We ran PBEsol on an interstitial La atom (Laᵢ) in alpha-quartz germanium(IV) oxide [P3₁21] (in the energetically most favorable arrangement on its migration route) (remark: a rival form or path lies close; depends on the cell's size; not checked against measurements) and found that its lowest principal value of the elastic dipole (positive if it expands the crystal) (charge +3, Fermi level at the valence band top) is -0.6 eV, its middle principal value of the elastic dipole (positive if it expands the crystal) (charge +3, Fermi level at the valence band top) is 5.6 eV and its highest principal value of the elastic dipole (positive if it expands the crystal) (charge +3, Fermi level at the valence band top) is 11.6 eV.
When the Sc–Hf complex (ScAl–HfAl) in aluminium nitride (AlN) (lowest-energy structure taken separately for each charge) is calculated with HSE06 (remark: its two charges lie on unlike sites or axes; not checked against measurements), the transition level above the valence band top at a hydrostatic volume change of -1.5% (+1/0) is 4.454 eV, the transition level above the valence band top at a hydrostatic volume change of +1.5% (+1/0) is 4.378 eV, the transition level above the valence band top at -2% biaxial strain in the (001) plane (+1/0) is 4.507 eV, the transition level above the valence band top at +2% biaxial strain in the (001) plane (+1/0) is 4.289 eV, the transition level above the valence band top at -1% strain under uniaxial stress along [100] in the most favourable orientation (+1/0) is 4.424 eV and the transition level above the valence band top at +1% strain under uniaxial stress along [100] in the most favourable orientation (+1/0) is 4.387 eV.
We ran r2SCAN on an O atom (bonded to 3 Ga; 3.88 Å from the defect) at an O vacancy holding one H (charge +1; as H on metal; the missing O was bonded to 2 Ga and 1 Zn; nearest metals Ga at 1.8 Å, Ga at 2.2 Å, Zn at 2.4 Å, Ga at 2.9 Å and Ga at 3.1 Å) in amorphous Ga-Zn oxide (Ga:Zn = 5:1) (remark: not checked against measurements; a learned potential made the glass; without the cell's charged background, about 0.2 eV higher per unit of positive charge; with the core hole its sign may differ) and found that its initial-state O 1s binding-energy shift (relative to its element's mean in the defect-free film) is 0.29 eV and its initial-state O 1s binding-energy shift (relative to the same atom without the defect) is 0.09 eV.
We ran HSE06 on r²SCAN geometries on an O atom (bonded to 1 In and 2 Ga; to 3 Ga without the defect; 3.51 Å from the defect) at interstitial H (charge -1; as H on metal; nearest metals Ga at 1.5 Å, Ga at 2.7 Å, Ga at 2.9 Å, In at 3.2 Å and Ga at 3.3 Å) in amorphous In-Ga oxide (In:Ga = 1:5) (remark: such values missed their lab check; a learned potential made the glass; usually not the lowest form at this charge; includes a lasting rearrangement of the glass) and found that its quadrupole coupling C_Q of ¹⁷O is 6.37 MHz.
We ran LAK on r²SCAN geometries on an O atom (bonded to 2 In and 2 Zn; 3.41 Å from the defect) at an O vacancy holding one H (charge -1; as H on metal; the missing O was bonded to 1 In and 2 Zn; nearest metals Zn at 1.7 Å, Zn at 1.9 Å, In at 2.1 Å, Zn at 3.3 Å and Zn at 3.5 Å) in amorphous In-Zn oxide (In:Zn = 1:1) (remark: such values missed their lab check; a learned potential made the glass; it may ionize in a larger cell; metals trap two of the electrons, and in HSE06 such forms are almost never as stable as charge +1) and found that its quadrupole coupling C_Q of ¹⁷O is -0.99 MHz.
When an O atom (bonded to 3 Ga; 2.78 Å from the defect) at an O vacancy (charge +2; the missing O was bonded to 3 Ga; nearest metals Ga at 2.2 Å, Ga at 2.2 Å, Ga at 2.8 Å, Ga at 2.9 Å and Ga at 3.5 Å) in a-InGaO (In:Ga = 1:1) is calculated with r2SCAN (remark: such values missed their lab check; a learned potential made the glass), the quadrupole coupling C_Q of ¹⁷O is 5.39 MHz and the field-gradient asymmetry η is 0.38.
We ran HSE06 on O interstitial in an amorphous In-Ga mixed oxide (In:Ga = 2:1 by moles of metal) (site hosting a peroxide anion at net defect charge 0, cation–O distances 1.92 Å (Ga) and 2.18 Å (In) for one atom, 2.15 and 2.26 Å (both In) for the other) (remark: a learned potential made the glass; not checked against measurements, and a related check on crystals missed; a single hole may be bound too weakly; one site in one model) and found that its transition level below conduction band (0/-1) is 0.33 eV, its transition level below conduction band (-1/-2) is 1.26 eV, its transition level above valence band (0/-1) is 2.10 eV and its transition level above valence band (-1/-2) is 1.18 eV.
When perovskite CaTiO₃ with K substituting for 2 Ca and 1 missing O per 8 formula units (lowest in energy of the configurations tested, no applied stress, space group Pm, referred to pseudocubic axes a ≤ b ≤ c) is calculated with LDA (remark: not checked against measurements; the perovskite cell's tilts and polarity may come from its cation order; the cell is polar, so this may be a frozen ferroelectric's response; includes local shifts around the defects), the ionic polarization from formal charges is 10.4 μC/cm².
We ran rev-vdW-DF2 on atomic oxygen incorporated interstitially just below the Al-terminated (100) facet of RuAl (O coverage 5.6 atoms/nm² (4 per cell), most weakly bound atom at its most stable subsurface site within 2.15 Å of the surface, the rest staying adsorbed) (remark: this method missed its lab check on pure metals; metastable, as a structure with another adatom moved lies lower) and found that its energy relative to O on the surface is 2.86 eV.
When a Ga atom (bonded to 5 O; 3.21 Å from the defect) at an O vacancy (charge +2; the missing O was bonded to 3 In and 1 Ga; nearest metals In at 2.4 Å, In at 2.5 Å, In at 2.5 Å, Ga at 2.5 Å and Ga at 3.2 Å) in amorphous In-Ga-Zn oxide (In:Ga:Zn = 1:4:1) is calculated with HSE06 on r²SCAN geometries (remark: such values missed their lab check; a learned potential made the glass; includes a lasting rearrangement of the glass), the quadrupole coupling C_Q of ⁷¹Ga is -31.6 MHz.
When thermal ALD of CuAl on Al/Cu-terminated η2-CuAl(001) (axes b < c < a) from [CuI]3, then Al(CH3)3 (doses: 10 Pa for 2 s then 100 Pa for 10 s, with 5 s purges) is calculated with a mean-field microkinetic model on RPBE//rev-vdW-DF2 (worse than guessing on published processes) (remark: this model missed its lab check; growth may be false or begin too cold, as the functionals may put it too far downhill; growth from the precursor alone may be false; saturation is unsure, as dense layers rebuild the surface; self-limited growth, off the film's composition, with solid C favoured; the amount may depend on the film's assumed reach), the net Al growth per cycle (300 °C) is 7.2 atoms/nm² and the net Cu growth per cycle (300 °C) is 16 atoms/nm².
When the B–Al complex (BSi–AlSi) in 4H-carborundum (lowest-energy structure taken separately for each charge) is calculated with r2SCAN (remark: not checked against measurements), the transition level above valence band (0/-1) is 0.29 eV, the pressure coefficient of the transition level's height above the valence band (0/-1) is 6 meV/GPa and the pressure coefficient of the transition level's depth below the conduction band (0/-1) is -4 meV/GPa.
We ran ωB97X-D3(BJ) on the ligand-exchange pathway from PtH₂F₄ + SiH₄ to PtH₃F₃ + SiH₃F in the gas phase (remark: a species has a lower, rearranged form) and found that its reaction entropy at 298 K and 1 bar is 26.2 J/(mol K) and its zero-point contribution to the reaction enthalpy is 0.0 kJ/mol.
We ran PBEsol on perovskite KTaO3 with 1 Na for K in 8 formula units (stress-free, space group Pm-3m, pseudocubic axes a ≤ b ≤ c, single domain at 0 K and fixed strain) (remark: the same calculation in r2SCAN+rVV10 missed its lab check; the soft mode is very sensitive to the pseudopotentials) and found that its permittivity between fields of ±1 MV/cm (along c) is 159, its polarization induced by 1 MV/cm (along c) is 13.95 μC/cm² and its energy density stored at 1 MV/cm (along c) is 5.03 J/cm³.
When the surface reaction N₂O_ads → NO_ads + N_ads on Ir(111) with 7.8 × 10¹⁴ cm⁻² of preadsorbed Cl (A = 1.03 nm²) is calculated with harmonic transition-state theory on RPBE//rev-vdW-DF2 (remark: the search may have missed a lower arrangement of the layer; an earlier saddle may be higher), the log10 of the forward rate constant in s⁻¹ (200 °C) is -7.3, the log10 of the forward rate constant in s⁻¹ (300 °C) is -4.2, the log10 of the forward rate constant in s⁻¹ (400 °C) is -2.0 and the log10 of the reaction probability per collision from the gas (300 °C, if the layer doesn't block it) is -19.2.
When Crᵢ migration in niobium subnitride (Nb₂N) [P-31m] is calculated with RPBE on r²SCAN geometries (remark: not checked against measurements), the migration barrier (within the (001) plane) is 0.82 eV, the migration barrier (in all three dimensions) is 0.97 eV, the solution energy at the highest saddle (against bulk Cr) is 6.02 eV, the energy of the true interstitial above the lowest form, where it takes a host atom's site is 0.08 eV and the migration barrier as a true interstitial, never resting on a host atom's site is 0.74 eV.